According to evGW0 from r²SCAN, tetragonal PbLa2S4 in I-42d has a least direct gap by evGW0 of 4.03 eV.